First-principles data

| crystal | system | theory | remark | Zn 2p core-level binding energy shift relative to the Zn average in the defect-free film [eV] |
|---|---|---|---|---|
| amorphous InGaZnO₄ generated with a cooling rate of 270 K/ps | Zn atom (neighbours O at 1.82, 1.87 and 1.99 Å; nearest metal Zn at 2.90 Å; 2.66 Å from the defect) at interstitial H (charge +1; as a hydroxyl; nearest metals Zn at 2.3 Å, In at 2.6 Å, Ga at 2.6 Å, Zn at 2.7 Å and In at 3.0 Å) | HSE06 ΔSCF on r²SCAN geometries | not checked against measurements; a learned potential made the glass; without the cell's charged background, about 0.2 eV higher per unit of positive charge | 0.47 |